Calculated properties

Formula; Space group; Theory; Calculated density [g/cm³]; E_compound − E_competing phases [meV per atom]
Ba16Sc7VMo8O48; #139; r2SCAN+U; 6.22; 8